Calculated properties

When MgIrB (space group P6222, no. 180) is calculated with r²SCAN, from the optical spectrum, the plasma energy of the free electrons is 2.06 eV.
We ran r²SCAN, from the optical spectrum on YMg3Hf12C4N12 (space group Im-3m) and found that its plasma energy of the free electrons is 4.87 eV.
When PtAlSn (space group F-43m, no. 216) is calculated with r²SCAN, from the optical spectrum, the plasma energy of the free electrons is 7.24 eV.
When CuW2O6 (space group R32) is calculated with r²SCAN, from the optical spectrum, the plasma energy of the free electrons is 4.03 eV.
We ran r²SCAN, from the optical spectrum on Ac4AsS3 (space group Cmmm, no. 65) and found that its plasma energy of the free electrons is 4.48 eV.
We ran r²SCAN, from the optical spectrum on CaLu3CO3 (space group R3m, no. 160) and found that its plasma energy of the free electrons is 3.68 eV.
We ran r²SCAN, from the optical spectrum on LuScTe2 (space group R-3m) and found that its plasma energy of the free electrons is 5.13 eV.
When Ca4LaIr (space group I4/m) is calculated with r²SCAN, from the optical spectrum, the plasma energy of the free electrons is 2.82 eV.
When LiGe (space group I41/amd, no. 141) is calculated with r²SCAN, from the optical spectrum, the plasma energy of the free electrons is 4.98 eV.
When GaSb (gallium(III) antimonide) (space group Pbcm, no. 57) is calculated with r²SCAN+rVV10, from the optical spectrum, the plasma energy of the free electrons is 3.09 eV.
When RaTaO3 (space group Pm-3m, no. 221) is calculated with r²SCAN, from the optical spectrum, the plasma energy of the free electrons is 4.76 eV.
When Sr4TiTa3O12 (space group Cmmm, no. 65) is calculated with r²SCAN, from the optical spectrum, the plasma energy of the free electrons is 4.25 eV.
When Ti3O4F (space group Immm, no. 71) is calculated with r²SCAN, from the optical spectrum, the plasma energy of the free electrons is 3.79 eV.
We ran r²SCAN, from the optical spectrum on half-Heusler MgPtSb (space group F-43m, no. 216) and found that its plasma energy of the free electrons is 6.26 eV.
We ran r²SCAN, from the optical spectrum on ZrNi4Zn (space group F-43m) and found that its plasma energy of the free electrons is 2.97 eV.
When Ba2Sr2Bi3SnO12 (space group R-3, no. 148) is calculated with r²SCAN+rVV10, from the optical spectrum, the plasma energy of the free electrons is 2.09 eV.
We ran r²SCAN, from the optical spectrum on HfTi5N6 (space group C2/m, no. 12) and found that its plasma energy of the free electrons is 6.63 eV.
When Cu2Ge3As2Te2 (space group Imm2, no. 44) is calculated with r²SCAN+rVV10, from the optical spectrum, the plasma energy of the free electrons is 1.53 eV.
When Ac4GeS3 (space group I4/mmm, no. 139) is calculated with r²SCAN, from the optical spectrum, the plasma energy of the free electrons is 3.93 eV.
When Mg4HgSiB4 (space group P-6m2, no. 187) is calculated with r²SCAN, from the optical spectrum, the plasma energy of the free electrons is 5.87 eV.
We ran r²SCAN, from the optical spectrum on Cs3Pt3In5 (space group P-6m2, no. 187) and found that its plasma energy of the free electrons is 2.40 eV.
When Ag4Cl (space group Cmcm, no. 63) is calculated with r²SCAN, from the optical spectrum, the plasma energy of the free electrons is 4.32 eV.
We ran r²SCAN, from the optical spectrum on 1T-silicon ditelluride and found that its plasma energy of the free electrons is 3.63 eV.
When TaS3 (tantalum trisulphide) (space group P21/m, no. 11) is calculated with r²SCAN, from the optical spectrum, the plasma energy of the free electrons is 5.23 eV.
When Y2ZnO2 (space group I4/mmm, no. 139) is calculated with r²SCAN, from the optical spectrum, the plasma energy of the free electrons is 4.58 eV.
We ran r²SCAN, from the optical spectrum on Ta2WRu (space group Fm-3m) and found that its plasma energy of the free electrons is 3.85 eV.
We ran r²SCAN+rVV10, from the optical spectrum on Sn2S3 (ditin trisulfide) (space group R-3m, no. 166) and found that its plasma energy of the free electrons is 2.53 eV.
When Na2WMoO6 (space group Fm-3m) is calculated with r²SCAN, from the optical spectrum, the plasma energy of the free electrons is 5.10 eV.
We ran r²SCAN, from the optical spectrum on Zr13Re2 (space group I4/m) and found that its plasma energy of the free electrons is 2.42 eV.
When Sc7Ti2TaN10 (space group P-1) is calculated with r²SCAN, from the optical spectrum, the plasma energy of the free electrons is 4.85 eV.
We ran r²SCAN, from the optical spectrum on Pt2Al3Ge (space group Pnma) and found that its plasma energy of the free electrons is 6.04 eV.